Calculated properties

Q: What does RPBE give for the S-doped (11-23)[1-100] symmetric tilt grain boundary in hcp Ru (GB solute coverage = 1.21 atoms nm⁻²) (remark: the same calculation in r2SCAN missed its lab check)?
A: The segregation energy from its most stable site in bulk Ru (negative if bound) (most stable site) is -1.96 eV.